Computed values

crystal & space group & system & theory & remark & magnetization M [μB/atom] & experiment \\
\hline
tetragonal BaMnSb$_2$ & I4/mmm & uniaxial [110] strain of -1.5% & AM05 & - & 0.0 & - \\
hexagonal MnSe & P6$_3$/mmc & (11-20) in-plane biaxial strain of +3.6% & PBEsol & not the ground state & 2.1 & - \\
cubic Co$_2$FeIn & Fm-3m & in the Co$_2$FeAl lattice & WC & - & 1.2 & - \\
trigonal BaSrVSnO$_6$ & P3m1 & - & PBE & - & 0.1 & - \\
hexagonal CeZn$_5$ & P6/mmm & - & PBEsol & - & 0.1 & - \\
tetragonal LiNiO$_2$ & I4$_1$/amd & - & PBE & - & 0.0 & - \\
Ni & Fm-3m & - & r2SCAN & - & 0.7 & saturation moment per atom 0.606 μB (extrapolated to 0 K) \\
tetragonal MnCoPd$_3$Ni$_3$ & P-4m2 & - & PBE & - & 1.1 & - \\